According to PBE, ordered PbTe₀.₂₅Se₀.₇₅ [Pm3̄m] has a ΔE_mix vs. Fm3̄m PbTe and Fm3̄m PbSe of 24.99 meV/atom.
At the LDA level, ordered PbTe₀.₇₅Se₀.₂₅ [Pm3̄m] (remark: doubtful: the cell and its end members may not have kept one structure) shows a ΔE_mix vs. Fm3̄m PbTe and Fm3̄m PbSe of 24.84 meV/atom.